Q: What does r2SCAN+U give for W2O5 (space group Pba2) (temperature: 300)?
A: The relative weight of four-phonon processes in the scattering of heat-conducting phonons at 300 K (r2SCAN+U Boltzmann transport) is 4.8 % and the thermal-conductivity-weighted median phonon mean free path Λ50 at 300 K (Boltzmann transport, r2SCAN with Hubbard U) is 45.4 nm.

Q: What does r²SCAN give for Na5Ca2LaN2 (space group P-3m1, No. 164) (spin-orbit: if heavy)?
A: The r2SCAN resistivity of a square wire of width 8 nm at 300 K, including any spin-orbit correction is 15.5 micro-ohm cm.

Task: estimate the HSEsol result for InAlP2 (space group Pna21, No. 33).
Answer: ε(0) 10.6

Task: estimate the r2SCAN+rVV10 result for the (103) surface plane of Ba4PdAs2 (space group I-42d, No. 122) (remark: may be polar).
Answer: surface energy σ 0.72 J/m²

Task: estimate the r2SCAN+rVV10 result for Rb2SnCl2F2 (space group Pnma).
Answer: bulk modulus K 18 GPa

Task: estimate the Meep, on r2SCAN with the gap of HSE06 result for NiSi3P4 (space group Pmn21, No. 31).
Answer: wire-grid extinction ratio (ER) at λ = 365 nm 48.3 dB and WGP transmission T (λ = 365 nm) 60 %

Q: What does r²SCAN give for Ru4AlSi3 (space group R-3m)?
A: The atomic volume is 12.5 Å^3/atom.

Q: What does r2SCAN, from the optical spectrum give for La8Pt3Te5 (space group R-3m, No. 166)?
A: The Drude plasma frequency is 1.62 eV.

Task: estimate the r2SCAN with the gap of HSE06, with independent particles result for Ag6Zn3Si5Te12 (space group R3, No. 146).
Answer: largest principal refractive index at 1550 nm 3.23

Task: estimate the r²SCAN result for CaSe (space group P63/mmc, No. 194).
Answer: density 3.73 g/cm3, decomposition energy (negative if stable) 77 meV per atom and cohesion energy 4.55 eV/atom
As measured, CaSe (Fm-3m) has a cohesive energy of 191 kcal/mol (298 K). As measured, CaSe (cubic, Fm-3m) has a density of 3.8 g/cm³ (298 K).

Q: What does PBE0 give for SrCa5O6 (space group C2/m, No. 12)?
A: The formation energy is -2.97 eV/atom.

Task: estimate the phonons alone in PBEsol, with the spins held in order, at 300 K result for Gd2Mn2Ni5Cu3 (space group Cmcm).
Answer: electronic mean free path ℓ (300 K, phonon scattering only) 10.0 nm and resistivity due to electron-phonon scattering at 300 K 27.12 micro-ohm cm